(101) surface of α-cristobalite (SiO₂) with 4.9 F nm⁻², recoil ejection of Si from the surface, PKA: Si with 4 Si–O bonds to the surface, depth from topmost atom: 2.44 Å, E_PKA = 32.23 eV, direction: outward normal, cell: 1.63 nm², temperature: 0 K, one trajectory
functional: r2SCAN molecular dynamics
outward z-displacement of Si at time 3.71 fs: 0.54 angstrom
outward z-displacement of Si at time 7.8 fs: 1.07 angstrom
outward z-displacement of Si at time 11.4 fs: 1.50 angstrom
outward z-displacement of Si at time 16.03 fs: 2.02 angstrom
outward z-displacement of Si at time 21.25 fs: 2.53 angstrom
outward z-displacement of Si at time 27.21 fs: 3.05 angstrom